First-principles data

We ran r2SCAN+rVV10 on AuCuSe₂ (C2/m) and found that its average volume per atom is 20.6 Å³/atom.